Calculated properties

Formula  System  Method  Remark  Result
gas-phase ligand exchange WH2Cp2 + AlCl3 → WHCp2Cl + AlHCl2  -  transition-state theory with Eckart tunneling on ωB97M-V//ωB97X-D3(BJ)  not checked against measurements; the pair may be trapped as a complex  log10 of the reaction probability per collision (100 °C, high-pressure limit) -11.1; log10 of the reaction probability per collision (200 °C, high-pressure limit) -10.0; log10 of the reaction probability per collision (300 °C, high-pressure limit) -9.3; log10 of the reaction probability per collision (400 °C, high-pressure limit) -8.8
Mo(110) with a (2×1) overlayer of 0.5 ML O in threefold hollow sites  reaction Hf(NMe2)4 → C8H23HfN4* + H* (by C-H scission, on the surface's metal atoms; Hf(NMe2)4 = tetrakis(dimethylamido)hafnium), 1.12 nm² periodic slab, gas held at 10 Pa  transition-state theory on optB88-vdW//r2SCAN+rVV10  r2SCAN+rVV10 missed its lab check on sticking probabilities; a lower path may exist; assumes that the H is carried off; crowded by its periodic images; other bonds change too; the adsorbed molecule has a nearly broken bond; with estimated vibrations  log10 of the net rate per site in s⁻¹, ignoring competing reactions (150 °C) 2.8; log10 of the net rate per site in s⁻¹, ignoring competing reactions (250 °C) 4.0; log10 of the net rate per site in s⁻¹, ignoring competing reactions (350 °C) 4.0; log10 of the net rate per site in s⁻¹, ignoring competing reactions (450 °C) 4.0